DFT results

Crystal; Symmetry; Functional; Result
half-Heusler CoNbGe; -; DFT-PBEsol; "Poisson's ratio (Voigt–Reuss–Hill average) 0.274; polycrystalline longitudinal elastic wave velocity v_l 6.383 km/s; aggregate shear-wave velocity V_S 3.562 km/s; Debye temperature (elastic) 479.1 K"
MnWTa2; Fm-3m; DFT-HSE06; Poisson's ratio (Voigt–Reuss–Hill average) 0.320